Crystal; Space group; Case; Theory; Result; observed
Ba₂BiSbO₆; C2/m, No. 12; (111) surface; r²SCAN+rVV10; ionization potential 5.54 eV; -
Pd4Ge; Cmmm; -; r²SCAN; volume 15.8 Å³/atom; -
NaNi₂O₄; P2/m, No. 10; (001) surface; r²SCAN+U; ionization potential 2.16 eV; -
ThCu₂P₂; P3̄m1, No. 164; (101̄3) surface; r²SCAN; surface energy 0.80 J/m2; -
Si2Se; Cmcm; -; HSE; calculated band gap 0.56 eV; -
BaSr₃Ag₄; Pm, No. 6; -; r²SCAN; "density 5.27 g/cm³; energy above competing phases 4 meV/atom; cohesive energy 2.64 eV/atom; states at Fermi level 0.56 per eV per atom"; -
RbInTe₂; I4/mcm, No. 140; Te vacancy; r²SCAN+rVV10, against HSE06's band edges; "defect's donor level, below the conduction-band bottom 1.22 eV; defect's acceptor level, above the valence-band top 1.69 eV; defect's deepest level, from the nearer band edge 0.62 eV"; -
B82-Zr2Al; P63/mmc; -; GGA-PBEsol; "shear modulus 57 GPa; Young's modulus 146 GPa"; -
hexagonal YGaO₃; P6₃cm, No. 185; -; HSE; "calculated least direct gap 4.76 eV; calculated band gap with spin-orbit coupling 4.74 eV"; -
AgSb₃; R3̄m, No. 166; -; r²SCAN+rVV10; formation energy 0.11 eV/atom; -
AlB2-type ScB₂; -; (112̄2) surface; r²SCAN; work function 3.67 eV; ScB2 (P6/mmm): work function 2.8 eV (Richardson value, stabilized emission, thermionic emission)
Ge₆SiO₈; F4̄3m, No. 216; -; HSE; "calculated least direct gap 3.54 eV; calculated band gap with spin-orbit coupling 3.31 eV"; -